DFT results

GaBNAs (R3m)
functional: PET-OMat-S (machine-learned potential)
mean atomic volume: 13 A^3/atom